First-principles data

## arsenopyrite-type FeAsTe, (110) face, 8.2 Å thick
EV93 results
net magnetic moment: 0.59 μB/atom

## elpasolite K2NaCrF6, (110) face, 11.7 Å thick
LDA results
net magnetic moment: 0.30 μB/atom

## double perovskite Sr2FeReO6 (I4/m, #87), (100) face, 5.5 Å thick
BLYP results
net magnetic moment: 0.31 μB/atom

## Rb2NaMnH6 (P-3m1, #164), (11-20) face, 8.9 Å thick
r²SCAN results
net magnetic moment: 0.20 μB/atom

## Co3Ga2SnGe (C2/c, #15)
PBEsol results
remark: doubtful: it relaxed to a cell whose proportions differ from the given one's by over 8%
net magnetic moment: 0.10 μB/atom

## IrRhCoAl3 (P4mm, #99), (110) face, 4.2 Å thick
r²SCAN results
net magnetic moment: 0.23 μB/atom

## Mn3Cu4Ge2 (P-62m, #189)
r²SCAN results
net magnetic moment: 1.19 μB/atom

## CoAuCu4Sn6 (P-3m1, #164), (10-10) face, 3.5 Å thick
HISS results
net magnetic moment: 0.09 μB/atom